Crystal	Symmetry	System	Functional	Remark	Result
InAl5Sb6	C222, No. 21	neutral vacant Al site (VAl) (site 2 of 3), supercell of 24 atoms	DFT-PBEsol	-	mean outward shift of the defect site's first shell of neighbours -0.262 Å; largest shift of a host atom 0.360 Å
CaBe2Ge2(100) surface	P4/nmm, No. 129	5.9 Å thick film	DFT (LDA)	doubtful	density of states within about 0.2 eV of the Fermi level 0.458 states/eV per atom
GeAsSe	-	two-dimensional (2D) nanosheet	r2SCAN+D3(BJ)	-	computed widest gap near the Fermi level 2.262 eV; computed gap between filled and empty levels 2.262 eV
thortveitite (Sc2Si2O7)	C2/m, No. 12	Sb replacing Si (SbSi), 1/6 substitution	DFT (LDA)	doubtful: it includes the strain energy of another functional's geometry	substitution energy 7.54 eV
Ba2LaNbO6(010) surface	C2/m, No. 12	12.3 Å thick film	PW91	doubtful: it includes the strain energy of another functional's geometry	surface energy 0.93 J/m2
ZrSnS4	P2/m	sheet, 1 layer	rev-vdW-DF2	-	ionization potential 6.90 eV
ZrGe(010) surface	Pnma, No. 62	3.9 Å thick film	PET-OMat-S (machine-learned potential)	-	surface energy 1.48 J/m2
ScTaN2	P63/mmc, No. 194	P replacing N (PN), 1/16 substitution	DFT-PBEsol	-	density of states within about 0.4 eV of the Fermi level 0.058 states/eV per atom
Ga3PAs2	P3m1, No. 156	-	PET-OMat-S (machine-learned potential)	-	volume 22.8 Å³/atom
VCoSi	I-4m2	Hf substituting for V, under -1% of biaxial strain in the (001) plane (on the ordered crystal's own axes), 1 in 8	DFT-PBE	-	computed widest gap near the Fermi level 0.408 eV; computed gap between filled and empty levels 0.000 eV
Si2CN4(100) surface	Aea2, No. 41	13.8 Å thick film	DFT-PBE	-	surface energy 1.21 J/m2
LiOH	-	neutral vacant H site (VH) in a sheet, 24-atom supercell, referenced to the pure elements	DFT-r2SCAN	-	formation energy 2.95 eV
Fe2Co3(001) surface	I4/mmm, No. 139	14.2 Å thick film	PW91	-	work function 3.74 eV
beta-Ga2O3	C2/m	(100) surface, 12.1 Å film	HSE06@PBE	-	ionization potential 8.40 eV
NiSe2	Pa-3, No. 205	neutral Ni-on-Se antisite defect (NiSe), 24-atom supercell, Ni-rich conditions	DFT-r2SCAN	doubtful: it includes the strain energy of another functional's geometry	formation energy 0.89 eV
SnPtS2Se2	Pm	-	PBE+D3(BJ)	-	mean spacing of the layers 5.351 Å